DFT (r2SCAN) predicts that Hf7SiO16 (F-43m, #216) has a static dielectric constant of 23.4.